First-principles data

RPBE run on diffusion of the Si self-interstitial along the Σ5 (310)[001] symmetric tilt grain boundary in fluorite CoSi2 (remark: not checked against measurements; the defect's lowest form includes an antisite, and might come apart; may depend on the cell's width) finished: migration barrier Em, [1-30] direction = 2.07 eV
r2SCAN+rVV10 run on (Sc, V) co-doped monoclinic HfO2 (P21/c) with 6.25% Sc and 6.25% V on the cation sites, stress-free, one quasi-random Hf28Sc2V2O64 cell (remark: not checked against measurements) finished: orientationally averaged ε∞ = 4.86
r2SCAN on r2SCAN+rVV10 geometries run on slab model of the orthorhombic Pca21 ZrO2 (111) surface (free-standing, 6 cation layers), polar axis c, with 1 × (OH⁻ added on the positive face and H⁺ added on the negative face), doped with 1 Ti for Zr per 46 Å² cell, dopants in the outermost cation layer at the polarization's negative face (remark: the same calculation in r2SCAN+rVV10 missed its lab check) finished: segregation energy ΔE_seg with respect to the slab's middle layers (negative values favour segregation) = -0.237 eV per Ti
r2SCAN on HSE06 geometries run on sapphire (Al2O3), zinc–hydrogen complex (Zn(Al)–H(i)), charge -1, spin 1/2, about C3 symmetry, nucleus: Al with 6 O at 1.88 to 1.97 Å and 1 H at 1.95 Å, 1.95 Å from the atom with the most spin (remark: this charge is never the stable one; the isotropic part lacks core polarization) finished: isotropic hyperfine parameter a for ²⁷Al = -25.8 MHz, ²⁷Al anisotropic hyperfine constant b (A∥ = a + 2b) = 2.36 MHz
PBEsol on rescaled r2SCAN geometries run on added sulfur atom in amorphous Ru50Ta50, in one cell, at the most stable site, with nearby atoms Ta 2.38, Ru 2.39, Ta 2.40, Ta 2.54, Ta 2.57, Ru 2.58, Ta 2.74, Ta 2.85 Å away, without zero-point energy (remark: not checked against measurements; a learned potential made the glass) finished: energy of solution per solute atom at the most favorable site with respect to gas-phase triplet S2 = -2.45 eV
r2SCAN+rVV10 on rescaled r2SCAN geometries run on RuO2 [P42/mnm], Cl migration by the interstitial mechanism, at rest Cl takes a site of O and pushes that atom out (remark: not checked against measurements; run without spin, though r2SCAN would give the crystal moments; an unconverged hop may be higher; reaching this path from the most stable site may cost more) finished: Em along [001] (no ZPE) = 0.87 eV, diffusion barrier along [001] with r2SCAN zero-point correction = 0.84 eV
ωB97M-V/SMD//B3LYP-D4 run on cleavage by aqueous HF of the Hf–N bond in a HfF3-NHHf(OH)3 cluster modeling the oxidized surface of hafnium nitride, 3 further explicit waters, etchant at 1 mol/L, a path on which the metal first binds the new group (remark: this method missed its lab check; includes the metal's uptake of water; the metal may hold too few waters; forms with a further bridge, which can be much lower, were left out) finished: G(reactant complex) − G(separated reactants) at 25 °C = -178.2 kJ mol⁻¹, Gibbs free energy change at 25 °C from the separated reactants to transition state 1 (Hf-F bond-forming step) = -147.6 kJ mol⁻¹, Gibbs energy with respect to the infinitely separated reactants of the intermediate with the bond intact and a new group other than water coordinated to the metal at 25 °C = -241.7 kJ mol⁻¹, ΔG of TS2 vs. separated reactants (Hf–N cleavage, 25 °C) = -171.7 kJ mol⁻¹, free energy of the product complex with respect to the isolated reactants at 25 °C = -279.6 kJ mol⁻¹
PBEsol ΔSCF on r2SCAN+rVV10 geometries run on bare m-HfO2(-111) surface, C atom (in C4H12HfN2; bonded to 3 H and N; one of 4 alike) of the adsorbed product of the step Hf(NMe2)3* → Hf(NMe2)2* + NMe2* (earlier: Hf(NMe2)4 dissociates at its bond to NMe2), coverage 0.76 per nm² (remark: not checked against measurements; the product may have lower forms) finished: core-level C 1s binding-energy shift relative to C bonded to 3 H and N in gaseous Hf(NMe2)4, a mean over 8 such atoms = -0.62 eV
transition-state theory on r2SCAN+rVV10 with PBEsol's prefactor run on Nb adatom on Zr(0001) (remark: this method missed its lab check on barriers; probably depends on the cell's size; the slab's magnetism may be an artefact; the prefactor is assumed, and may be tenfold off) finished: atomic exchange rate per path, adatom with surface atom, at 25 °C = 0.0049 s⁻¹, atomic exchange rate per path, adatom with surface atom, at 100 °C = 3.8 s⁻¹, atomic exchange rate per path, adatom with surface atom, at 250 °C = 7500 s⁻¹, atomic exchange rate per path, adatom with surface atom, at 400 °C = 500000 s⁻¹
one-shot HSE06 on r2SCAN+rVV10 orbitals and geometries run on freestanding Hf0.5Zr0.5O2 membrane with (110) faces and 8 cation layers, derived from the monoclinic P21/c polymorph, Hf and Zr in alternate planes, with 1 NH3 taken up on each face per 38 Å² cell (remark: this method missed its lab check; sensitive to the arrangement of H; the k-mesh can miss a band edge) finished: bulk-referenced IP of the surface with the higher vacuum energy = 5.67 eV, bulk-referenced ionization potential on the side with the lower vacuum level = 5.50 eV
ωB97X-D3(BJ) run on gas-phase abstraction pathway from Ti(CH3)Cl3 + NH2 to Ti(CH2)Cl3 + NH3 finished: entropy of activation at 298 K and 1 bar (doublet pathway, from separated reactants) = -125.7 J/(mol K), vibrational zero-point component of Δ‡H on the doublet PES referenced to the separated reactants = -1.6 kJ mol⁻¹
optB88-vdW//rev-vdW-DF2 run on surface step ZrCl4* + AlI2* → AlClI2* + ZrCl3* at the Al-terminated (110) facet of D0_23-type ZrAl3 (remark: the same calculation in rev-vdW-DF2 missed its lab check; close to its periodic image, so may depend on the cell's size) finished: activation energy relative to the separately adsorbed reactants = 1.10 eV
r²SCAN run on amorphous In-Ga-O with In:Ga = 1:2, O atom (bonded to 2 In and 2 Ga; 3.10 Å from the defect) at interstitial H (charge -1; as a hydroxyl; nearest metals Ga at 2.4 Å, Ga at 2.4 Å, Ga at 2.5 Å, In at 2.6 Å and Ga at 3.1 Å) (remark: such values missed their lab check; a learned potential made the glass; metals trap two of the electrons, and in HSE06 such forms are almost never as stable as charge +1; includes a lasting rearrangement of the glass; the sign means little, as η is near 1) finished: nuclear quadrupole coupling constant C_Q of ¹⁷O = -3.35 MHz, quadrupolar asymmetry parameter ηQ = 0.99
LAK on r2SCAN geometries run on amorphous In-Ga-Zn oxide (In:Ga:Zn = 1:3:6), Ga atom (with a share of the trapped electrons; neighbours O at 1.85, 1.95, 1.95 and 2.12 Å; nearest metal In at 2.74 Å; 1.94 Å from the defect) at an O vacancy with one H 2.4 Å away (charge -1; as H on metal; the missing O was bonded to 2 In, 1 Ga and 1 Zn; the metals nearest to the vacant site are In at 1.7 Å, Ga at 1.9 Å, Zn at 2.3 Å, In at 2.6 Å and Zn at 3.4 Å) (remark: such values missed their lab check; a learned potential made the glass; it may ionize in a larger cell; metals trap two of the electrons, and in HSE06 such forms are almost never as stable as charge +1) finished: gallium-71 quadrupolar coupling C_Q = -11.8 MHz, quadrupolar asymmetry parameter ηQ = 0.30
r2SCAN+rVV10 run on amorphous-phase AlOF, ligand transfer F* + Zn(C2H5)2 → C2H5* + ZnF(C2H5), which hands C2H5 to a top Al atom (originally bonded to 4 F and 2 O), 1.39 nm² cell (remark: one site of one small amorphous model; the ligand ends on another atom; the starting site has a lower form) finished: zero-point energy correction to the reaction energy, from separated reactants to separated products = -0.02 eV
HSE run on V_Ge near the SiO2/Si0.75Ge0.25(001) interface with Si0.75Ge0.25 coherently strained to Si, 2.1 Å into the Si0.75Ge0.25 from interface 1, at a site bonded to 1 Ge + 3 Si (remark: one site in one model; the defect moves or rebonds away from this site; includes a wider rearrangement of the stack; its rebonding leaves an atom further out short of a bond; not converged with the cell's size; this method missed its lab check) finished: Hubbard U of the defect level, U_eff, with q = +1 as the middle charge state = 0.13 eV
r2SCAN+rVV10 run on short-circuited ZrN(001)/Hf0.5Zr0.5O2(001)/ZrN(001) heterostructure with Hf0.5Zr0.5O2 in the polar orthorhombic phase (Pca2_1), 8 cation planes thick, ordered alloy, rock-salt ZrN strained to fit the film, abrupt single-domain model, polarization counted from cubic fluorite, at the interface that the polarization points away from (remark: not checked against measurements; the film reconstructed here) finished: number of contacts per unit area between film Hf and electrode Zr atoms = 9.5 per nm², minimum Hf(film)–Zr(electrode) interatomic distance d_min = 3.44 Å, average Hf–Zr contact length (Hf in the film, Zr in the electrode) = 3.61 Å
HSE06-D3//r2SCAN+rVV10 run on C2H6 on GaN(0001) with 75% of top Ga sites capped by NH2 and 25% by NH3, coverage 0.95 per nm², intact (remark: not checked against measurements; the slab has an unscreened polarization field) finished: adsorption energy (negative if bound) = -0.22 eV
G0W0@ωB97X-D3(BJ)//ωB97X-D3(BJ) run on gaseous MoO2(OMe)2, name: dimethoxodioxomolybdenum (remark: not checked against measurements) finished: EB of occupied level 1 (numbered from the HOMO, degenerate levels grouped) = 11.1 eV, EB of occupied level 2 (numbered from the HOMO, degenerate levels grouped) = 11.4 eV, EB of occupied level 3 (numbered from the HOMO, degenerate levels grouped) = 11.7 eV, EB of occupied level 4 (numbered from the HOMO, degenerate levels grouped) = 12.7 eV, EB of occupied level 5 (numbered from the HOMO, degenerate levels grouped) = 13.4 eV, EB of occupied level 6 (numbered from the HOMO, degenerate levels grouped) = 14.2 eV
DD-PBE0 run on interstitial O2 molecule in a-GaZnO with Ga:Zn = 1:1, mean over sites beside voids, Fermi level at the conduction band minimum, against O2 gas (remark: a learned potential made the glass; not checked against measurements, and a related check on crystals missed; without dispersion) finished: energy required to form the defect in charge state 0 = 0.95 eV, energy required to form the defect in charge state -1 = -0.56 eV, energy required to form the defect in charge state -2 = -2.00 eV
r²SCAN run on non-crystalline In–Ga–Zn oxide with [In]:[Ga]:[Zn] = 1:1:4, O atom (bonded to 1 In, 1 Ga and 1 Zn; 3.37 Å from the defect) at an O vacancy (charge +2; the missing O was bonded to 4 Zn; nearest metals Zn at 1.9 Å, Zn at 2.0 Å, Zn at 2.2 Å, Zn at 2.5 Å and Zn at 3.4 Å) (remark: such values missed their lab check; a learned potential made the glass; includes a lasting rearrangement of the glass) finished: nuclear quadrupole coupling constant C_Q of ¹⁷O = 5.91 MHz, quadrupolar asymmetry parameter ηQ = 0.80
GGA-PBEsol run on Ru(0001) + 1/4 ML O (hcp hollows, 2×2), band of the rock of CH3 bonded to Ru (the higher in wavenumber of 2 such; one mode per cell) at the reacting site after the step InMe3 → InMe2* + Me*, 1.0 nm² cell (remark: not checked against measurements; another conformer than in r2SCAN+rVV10; the product may have lower forms) finished: IR band intensity per simulation cell (electric field along the surface normal) = 0.0 km/mol
HSE06 on r2SCAN geometries run on non-crystalline In–Ga–Zn oxide with [In]:[Ga]:[Zn] = 1:1:2, In atom (bonded to 6 O; 2.65 Å from the defect) at interstitial H (charge +1; as a hydroxyl; nearest metals Zn at 2.4 Å, In at 2.6 Å, In at 2.7 Å, Zn at 2.9 Å and Zn at 3.0 Å) (remark: such values missed their lab check, which had only other elements; a learned potential made the glass) finished: C_Q(¹¹⁵In) = 221 MHz
HSE06 on r2SCAN geometries run on amorphous Ga-Zn-O with Ga:Zn = 1:5, Ga atom (bonded to 5 O at 1.84 to 2.11 Å), defect-free, quenched sample 3 (remark: such values missed their lab check; a learned potential made the glass) finished: gallium-71 quadrupolar coupling C_Q = 8.4 MHz